Computed values

Compound & Symmetry & System & Method & Result \\
\hline
AlB2-type VB2 & - & - & DFT-PBE & N(E) within ~0.2 eV of E_F 0.415 states/eV per atom; ⟨v_F⟩ 4.828 10⁵ m/s \\
InSn & P6_3/mmc & +1% biaxial strain in the (11-20) plane & DFT-r2SCAN & min. optical phonon freq. at Γ (imag. as negative) 74.14 cm^-1 \\
GeSi7 & P-43m & -2.25% biaxial strain in the (001) plane & PET-OMat-S (machine-learned potential) & min. optical phonon freq. at Γ (imag. as negative) 117.8 cm^-1 \\
ZrPbPBr & - & isolated sheet & DFT-r2SCAN & N(E) within ~0.2 eV of E_F 0.355 states/eV per atom \\